Simulation summary

Crystal; Space group; System; Method; Remark; Result
O interstitial at the asymmetric Σ23 (5 -14 3)/(-5 -13 6) grain boundary in bcc Mo (40.5° misorientation); -; site ranked 3 of 86 from the most stable by a learned potential, 0.66 solute atoms per nm²; RPBE; not checked against measurements; impurity segregation energy from the most stable site in the molybdenum bulk (negative if the impurity is bound) -2.31 eV
cubic Y2O3; Ia-3; interstitial Si; r2SCAN with HSE06 band edges; a lower state may be missing; "q_max (stable charge states) 4 e; minimum stable charge state -2 e"
O-vacancy defect with 2 added H near the interface of amorphous SiO2 on amorphous InGaZnO4, model 2; -; 6.6 Å into the amorphous InGaZnO4 from interface 1; DFT (r2SCAN); "one site in one model; the passivant doesn't stay bonded at the defect; this method missed its lab check"; "O–H interatomic distance, q = +4 1.007 angstrom; harmonic O-H stretch frequency at charge +4 2868 1/cm; anharmonic ν̃(O–H) stretch, charge state +4 2364 1/cm; harmonic ν(O-D) at q = +4 2088 1/cm; anharmonic O-D LVM wavenumber, q = +4 1832 1/cm"
the gas-phase ligand exchange Nb(CH3)3Cl2 + BH3 → NbH(CH3)3Cl + BH2Cl; -; -; ωB97M-V//ωB97X-D3(BJ); not checked against measurements; "enthalpy change from reactants to products at 298 K 61.8 kJ mol⁻¹; ΔG of reaction at 100 °C and 1 bar 53.1 kJ mol⁻¹; ΔG of reaction at 200 °C and 1 bar 49.7 kJ mol⁻¹; ΔG of reaction at 300 °C and 1 bar 46.2 kJ mol⁻¹; ΔG of reaction at 400 °C and 1 bar 42.5 kJ mol⁻¹"